Calculated properties

La2NiHfO6 (space group P4/mmm) / PBEsol / magnetic moment per atom 0.05 Bohr magnetons per atom